Calculated properties

Formula  Space group  Case  Method  Remark  Average electron effective mass [m₀]  lab value
Pb2HfTiO6  Pmm2  +0.8% biaxial strain in the (001) plane  DFT (PBE)  doubtful  1.19  -
cubic RbPbBr3  Pm-3m  at 6 GPa  WC  -  0.12  -
rhombohedral ordered Ge2.5Si0.5N4  R-3m  -  DFT (PBE)  -  0.39  -
monoclinic aluminum tantalum niobium oxide (Al2TaNbO8)  Cm  +0.75% (001) biaxial strain  WC  -  1.48  -
tetragonal scandium rhenium oxide (Sc2ReO5)  P4/n  -  DFT (PBE)  doubtful  0.54  -
BiSbTe3  -  sheet, +0.5% biaxial strain in its plane  DFT (PBEsol)  -  0.09  -
α-Si3N4  P31c  -  GFN1-xTB (tight binding)  -  0.88  Si3N4 (amorphous): electron mass = 0.5 m_e (film, approximate value)
cubic cadmium zinc gallium oxide (CdZnGa4O8)  F-43m  -1.2% strain applied along the [110] axis  DFT (PBEsol)  -  0.22  -
orthorhombic strontium hafnium titanium oxide (Sr2HfTiO6)  Pmm2  -  DFT (PBE)  doubtful  1.28  -
hexagonal scandium indium oxide (ScInO3)  P63/mmc  with the lattice vectors of ScGaO3  DFT (PBEsol)  -  0.39  -
tetragonal Cs2CaH2Cl2  P4/mmm  -  r2SCAN+rVV10  -  1.19  -
trigonal ordered Ge0.25Si0.75O2  P3  under biaxial strain of -1.5% in the (0001) plane, other dimensions fixed  DFT (r2SCAN)  -  0.60  -
ordered ReSe1.5S0.5  -  two-dimensional structure, under an in-plane biaxial strain of +1.5%  GLLB-SC  doubtful  1.05  -
tetragonal barium zirconium titanium oxide (Ba2ZrTiO6)  P4/mmm  under biaxial strain of +3% in the (100) plane, other dimensions fixed  DFT (LDA)  -  0.63  -
cotunnite HfO2  Pnma  external pressure of 4.5 GPa  rSCAN  -  0.83  -
SnSi6C7  R3m  +1% biaxial strain in the (0001) plane  DFT (r2SCAN)  -  0.39  -
In2GaAlO6  Cm  -  DFT (PBE)  -  0.21  -
HfGeSi4N8  Pm  -  GFN1-xTB (tight binding)  doubtful  6.88  -
Tl2AlGaSe2Te2  -  two-dimensional structure  DFT (PBEsol)  -  0.16  -
monoclinic ordered Ge0.5Si0.5O2  Cc  +1.6% (001) biaxial strain  DFT (PBEsol)  -  0.58  -
hexagonal ordered SrBr1.5I0.5  P-6m2  -  GLLB-SC  -  0.45  -
monoclinic Ta3SbO10  Pm  +0.75% strain applied along the [010] axis  DFT (PBE)  -  0.63  -
Sn4Ge2HfSiO16  Fmmm  +2.4% shear strain between [001] and [010]  DFT (r2SCAN)  -  0.27  -
rhombohedral barium tungsten oxide (Ba3W2O9)  R-3c  under +1.5% shear between [1-100] and [0001]  DFT (LDA)  doubtful  2.52  -
HfSiO4  P-421m  at 2.5 GPa  GLLB-SC  -  2.36  -
Ba2TiSnO6  P4/mmm  -  DFT (LDA)  -  0.29  -
monoclinic ordered Al0.5Ga1.5O3  Cm  -  DFT (PBEsol)  -  0.27  -
orthorhombic ordered Na0.25Li0.75H  Pmmm  +0.75% (100) biaxial strain  DFT (PBEsol)  -  0.36  -
rhombohedral ordered In0.2Al0.8Sb  R3m  -  r2SCAN+rVV10  doubtful  0.30  -
trigonal Mo2SSe2Te  P3m1  -1.5% (0001) biaxial strain  DFT (LDA)  -  0.52  -
trigonal Cd3Pb3Se2Te4  P3m1  -  PBE+D3(BJ)  -  0.34  -
orthorhombic BaSrHfZrO6  Pmmm  -  DFT (PBEsol)  -  0.48  -